Simulation summary

- W_4/SiO2(101) (α-cristobalite, 4.9 Si-H nm⁻²): r2SCAN+rVV10 (remark: this method missed its lab check; reactions weren't searched for, so a lower one may exist) energy difference E(surface bonds broken) − E(lowest intact form) -3.65 eV
- Nb_2/ZnO(10-10) (wurtzite, bare surface): r2SCAN+rVV10 (remark: this method missed its lab check; reactions weren't searched for, so a lower one may exist) energy difference E(surface bonds broken) − E(lowest intact form) -3.03 eV